[r²SCAN+rVV10] TlCl (space group Pm-3m, No. 221): density = 7.29 g/cm³, energy above competing phases = -217 meV/atom, cohesive energy = 3.05 eV/atom; vs experiment: density 7.018 g/cm³ (CsCl type, 298 K, X-ray density), cohesive energy 117.5 kcal/mol (298 K)
[r²SCAN+rVV10] Ga2Se3 (space group R3m): density = 5.35 g/cm³, energy above competing phases = 75 meV/atom, cohesive energy = 3.44 eV/atom; vs experiment: Ga2Se3 (phase not stated): cohesive energy 3.37 eV per atom (heats of formation)